First-principles data

Ti6TlB11 (Pmmn) | DFT (r2SCAN) | theoretical band gap 0.00 eV
Mg9Zn8Mn8O25 (I4/mmm) | DFT (r2SCAN) | theoretical band gap 1.18 eV
TlAg3CdTiO6 (P-6c2) | hybrid DFT (HSE06) | theoretical band gap 1.98 eV
Ca3HgTe3Se (Pm-3m) | hybrid DFT (HSE06) | theoretical band gap 0.00 eV
Zn8B12O25 (Cm) | hybrid DFT (HSE06) | theoretical band gap 3.45 eV
LaAg3Se3 (R-3) | hybrid DFT (HSE06) | theoretical band gap 1.83 eV
NaTcO2 (R-3m) | DFT (r2SCAN) | theoretical band gap 0.00 eV
Bi4MgO8 (P-1) | HSE06 with spin-orbit coupling | theoretical band gap 1.68 eV
Cd2Al4S7 (Cmm2) | G0W0 with spin-orbit coupling | theoretical band gap 3.22 eV
NaHf4N5 (R-3m) | DFT (r2SCAN) | theoretical band gap 0.00 eV
NaBa3NbO6 (R-3c) | hybrid DFT (HSE06) | theoretical band gap 4.64 eV
V2O3(SO4)2 (R32) | hybrid DFT (HSE06) | theoretical band gap 1.74 eV